First-principles data

1. V$_3$Hf$_4$Ga [Pmmm]: MACE-MPA-0 (machine-learned potential) compression modulus 104 GPa
2. NbF4 [I4/mmm]: LDA compression modulus 77 GPa
3. AlBP2 [R3m]: GGA-PBEsol compression modulus 109 GPa
4. L21 TiCu$_2$Al: HSE compression modulus 141 GPa
5. PtTl2F6 [P-3m1]: r²SCAN compression modulus 35 GPa
6. Fe$_3$Cu [Pm$\bar{3}$m]: GGA-PBEsol (remark: doubtful) compression modulus 170 GPa
7. Rb$_3$ClBr$_2$ [P$\bar{3}$m1]: GGA-PBEsol compression modulus 15 GPa
8. MnAl$_5$ [P$\bar{6}$2m]: SevenNet-0 (machine-learned potential) compression modulus 79 GPa
9. HfMnCoSn [F-43m], on the lattice of TiMnCoSn: GGA-PBEsol compression modulus 269 GPa
10. ordered CaS$_{0.8}$Se$_{0.2}$ [C2/m]: PET-OMat-S (machine-learned potential) compression modulus 52 GPa
11. TiFe$_3$Al$_2$ [P4/mmm]: EAM (force field) compression modulus 87 GPa
12. RuGaCl$_6$ [R$\bar{3}$]: HSE compression modulus 43 GPa
13. Sr$_2$Ag$_2$PtO$_2$Se$_2$ [I4/mmm]: r²SCAN compression modulus 79 GPa
14. In$_3$AlP$_3$As [Pmm2]: r²SCAN compression modulus 71 GPa
15. LuNbCo4 [F-43m]: MACE-MPA-0 (machine-learned potential) compression modulus 137 GPa
16. pentavanadium trisilicide [I4/mcm]: GGA-PBEsol compression modulus 208 GPa
17. Hg$_2$ZnSe$_2$Te [I$\bar{4}$m2]: GGA-PBEsol compression modulus 52 GPa
18. Cd$_2$GeSe$_4$ [I$\bar{4}$]: MACE-MPA-0 (machine-learned potential) compression modulus 29 GPa
19. Au$_2$CuSn$_4$ [R$\bar{3}$m], using the Au$_2$AgSn$_4$ cell parameters: r²SCAN compression modulus 59 GPa
20. MnRu$_4$Si$_3$ [I4/mmm], using the MnRu$_4$Ge$_3$ cell parameters: GGA-PBEsol compression modulus 191 GPa
21. Ba$_2$GeO$_2$S$_2$ [P2$_1$/m]: MACE-MPA-0 (machine-learned potential) compression modulus 37 GPa
22. C$_2$H$_{14}$F$_4$O$_5$TeZr [P$\bar{1}$]: rVV10 compression modulus 22 GPa
23. TaCo2B [P21/c]: r²SCAN compression modulus 297 GPa
24. CsZnInCl$_6$ [P312]: PBEsol+D3 compression modulus 20 GPa